Task: estimate the GFN1-xTB (tight binding) result for zinc-blende SnGe (6 GPa).
Answer: volume per atom 26.2 Å³ per atom